- rhombohedral Al3 As7 B2 In2 (R3m): MVS (remark: doubtful: so small a gap may close between the k-points) optical transition energy (median) 4.854 eV
- orthorhombic ordered GaP0.25As0.75 (Amm2): WC v_t (polycrystal) 2.969 km s⁻¹, Debye temperature from elastic wave velocities 348.5 K
- orthorhombic As1 In6 Sb5 (Pmm2), same cell size and shape as Ga6AsSb5: DFT-LDA calculated minimum vertical band gap 0.448 eV
- tetragonal Ge1 Nb2 O8 Zr1 (I-42m): MACE-MPA-0 (machine-learned potential) enthalpy of formation -2.61 eV atom⁻¹
- orthorhombic B1 N2 Sc1 (Aem2): r²SCAN+rVV10 ρ 3.573 g cm⁻³, average nearest-neighbor distance ⟨d_NN⟩ 1.601 angstrom, a-axis length 6.635 angstrom, cell parameter along the b axis 5.028 angstrom, lattice parameter c 4.669 angstrom, ⟨d⟩ from the Sc site to its 3 NNs 2.136 angstrom
- orthorhombic ordered ZnS0.75Se0.25 (Amm2): DFT-LDA (remark: doubtful: it includes the strain energy of another functional's geometry) enthalpy of formation -0.55 eV atom⁻¹
- NaAlSTe (I212121): M11 calculated minimum vertical band gap 8.029 eV
- cubic Ag3 Hf1 S4 Tl1 (P-43m): PET-OMAD-S (machine-learned potential) volume per atom 26.1 Å³/atom
- rhombohedral Cs1 F6 Tc1 (R-3m): AM05+SOC (remark: doubtful: a missing or small moment may come from starting with too little spin, or none) calculated bandgap energy 0.00 eV
- tetragonal Cr1 Fe4 Pt18 V1 (I4/mmm): DFT (PBEsol) (remark: not the ground state) volume per atom 14.4 Å³/atom
- Fe3C (P6322), -2.25% biaxial strain in the (0001) plane, other dimensions held: DFT-LDA total magnetic moment per atom 1.18 Bohr magnetons per atom; vs experiment: unstrained Fe3C (cementite, Pnma): saturation moment per atom 1.2 μB (291 K, average per Fe atom at 18 C)
- rhombohedral In2 O6 Pb1 Sn1 (R-3), at 1.5 GPa: DFT (PBEsol) (remark: doubtful) orientationally averaged effective hole mass (harmonic average) 1.338 m0
- InAl2NSb2 (Cm): PET-OMat-S (machine-learned potential) incompressibility 41 GPa
- trigonal Ag1 Al6 Co1 Cu2 (P3m1): PET-OMat-S (machine-learned potential) lowest zone-center optical phonon frequency (negative if imaginary) 74.63 cm⁻¹
- MgPt2Ga (Fm-3m): r2SCAN meta-GGA electronic DOS in a window of about ±0.2 eV centered on the Fermi energy 0.409 states/eV per atom, mean magnitude of the group velocity on the Fermi surface 8.411 10⁵ m/s
- monoclinic Li2 Ni2 O6 Te1 (C2/m): r2SCAN meta-GGA (remark: not the ground state) maximum atom-resolved spin moment 1.632 μB
- monoclinic ordered Ba0.25Ca0.75GeO3 (Pm), -3.6% isotropic strain within the (100) plane: rigid-ion Morse (force field) (remark: doubtful) strain energy per atom 41.61 meV/atom, average in-plane stress (tensile positive) -17.90 GPa
- monoclinic C10H8N2Se2 (P21/c): r²SCAN+D3(BJ) (remark: doubtful: it includes the strain energy of another functional's geometry) enthalpy of formation 0.00 eV atom⁻¹
- CsRbCu2F6 (I422), at 4 GPa: DFT-LDA (remark: doubtful) calculated bandgap energy 0.00 eV
- rhombohedral Ni7 W6 (R-3m), (0001) plane strained biaxially by +1.5%, remaining dimensions unchanged: WC electronic DOS in a window of about ±0.4 eV centered on the Fermi energy 1.125 states/eV per atom
- LiIn5S4Se4 (P-42m), +1% uniaxial strain along [110]: r2SCAN meta-GGA calculated bandgap energy 1.57 eV
- monoclinic Fe1 Ge1 O2 (Cm): rev-vdW-DF2 enthalpy of formation -1.12 eV atom⁻¹
- rhombohedral Mn2 Ni3 (R-3m), (10-10) plane strained biaxially by -3.6%, remaining dimensions unchanged: SOGGA11 (remark: doubtful) electronic DOS in a window of about ±0.2 eV centered on the Fermi energy 1.616 states/eV per atom, maximum atom-resolved spin moment 0.350 μB
- Li3MgRe2Pd18 (I4mm): r²SCAN+rVV10 electronic DOS in a window of about ±0.4 eV centered on the Fermi energy 0.902 states/eV per atom
- rhombohedral In1 Sb1 Se1 Te2 (R3m): HSE06 hybrid DFT calculated bandgap energy 0.52 eV
- trigonal ordered CdBe2Se1.5Te1.5 (P3m1): SG4 calculated minimum vertical band gap 0.423 eV
- tetragonal Au1 Fe2 Nb3 (P4/mmm): DFT (PBEsol) v_t (polycrystal) 2.483 km s⁻¹, Debye temperature from elastic wave velocities 338.3 K
- Co5Al4Sn (P4/mmm): HSE06 hybrid DFT (remark: doubtful: the cells may be in different spin or electronic states, so their differences needn't come from the stated change) volume per atom 11.8 Å³/atom
- IrBiS (P213), -3.6% uniaxial strain along [001]: r2SCAN meta-GGA volume per atom 19.3 Å³/atom
- monoclinic ordered Ba0.5Sr0.5Cd2O3 (C2/m): DFT (PBEsol) volume per atom 14.7 Å³/atom
- rhombohedral N6 Sc8 Zr1 (R-3): r2SCAN meta-GGA a-axis length 5.574 angstrom, lattice parameter c 23.78 angstrom, ρ 4.164 g cm⁻³, average nearest-neighbor distance ⟨d_NN⟩ 2.195 angstrom, shortest Zr–neighbor distance in the first coordination shell 2.296 angstrom, largest Zr–ligand distance in the first coordination shell 2.296 angstrom
- rhombohedral ordered Cs0.25Rb0.75GdO2 (R-3m): HSE12 Debye temperature from elastic wave velocities 333.9 K